{"compound": "Tb2NdRb3S6", "space_group": "C2/m", "method": "HSE06", "remark": "4f levels left out", "calculated E_gap [eV]": 3.15}
{"compound": "RhCaGe", "space_group": "P4/nmm", "method": "r2SCAN", "calculated E_gap [eV]": 0.00}
{"compound": "PaGeO4Br", "space_group": "C2/m", "method": "HSE06", "calculated E_gap [eV]": 3.05}
{"compound": "Y3SbS6", "space_group": "Cmc21", "method": "HSE06", "calculated E_gap [eV]": 1.64}